Simulation summary

methylated amorphous SiO2 (a model of SiOCH), with 2.8 Si-CH3 and 1.4 OH per nm², full inhibitor layer of (dimethylamino)dimethyl(octyl)silane (bound by SiMe2(nOct)(NMe2) + H* → SiC10H23* + C2H7N), 1.45 nm² cell, 0.7 molecules per nm²
functional: r2SCAN+rVV10
remark: one more molecule would fit; one patch of a glass that a learned potential made; the slab may have a lower form
highest occupied level of the slab (relative to vacuum): -6.56 eV
lowest unoccupied level of the slab (relative to vacuum): -1.23 eV

(111) surface of iridium with 25% of its fcc hollows occupied by oxygen in a 2×2 superstructure, surface Ir atom (bonded to 9 Ir, and to F of the adsorbate; 1.2 Å below the adsorbate-free surface's top heavy atom; one of 2 alike) beside reacted XeF2 (split into Xe (on Ir) and 2 × F (on Ir)), coverage 0.98 per nm²
functional: PBEsol ΔSCF on r2SCAN+rVV10 geometries
remark: its lab check passed, but had no case like this; other products may be lower
core-level Ir 4f7/2 binding energy (from the Fermi level, calibrated to one measured line): 60.84 eV
core-level Ir 4f7/2 binding-energy shift (relative to the substrate's own line): 0.03 eV